Q: What does DD-r2SCANH with spin-orbit coupling give for Ga2Al4O9 (space group C2/m)?
A: The calculated band-gap energy is 7.35 eV.

Task: estimate the r2SCAN meta-GGA result for YRhGa3Ge (space group I4mm).
Answer: enthalpy of formation -0.66 eV/atom

In the lab, CaC2O4 (phase not stated) shows a formation enthalpy of -1360.6 kJ/mol, or -2.0145 eV/atom (single crystal, 298 K).
Task: estimate the r2SCAN meta-GGA result for CaC2O4 (space group Pmna).
Answer: enthalpy of formation -1.96 eV/atom

Task: estimate the r2SCAN meta-GGA result for TiTa3C4 (space group Pm-3m).
Answer: D_calc 12.17 g cm⁻³, energy relative to competing phases 1 meV per atom, cohesion energy 8.19 eV/atom and density of states at the Fermi level 0.29 per eV per atom